Calculated properties

DFT-PBEsol gives an ultrathin sheet of chromium thiophosphate (+1% biaxial strain in its plane) a net spin moment of 0.50 μB/atom.

DFT (LDA) predicts that PtVS2Se2 [P3m1, #156] has a net spin moment of 0.20 μB/atom.

DFT (LDA) gives TaWCrN3 (tantalum tungsten chromium nitride) [P3m1, #156] (remark: doubtful: the result may owe much to the strain of another method's geometry) a net spin moment of 0.27 μB/atom.

DFT (LDA) predicts that MnCoNi2 [Pmmm] (remark: not the ground state) has a net spin moment of 0.89 μB/atom.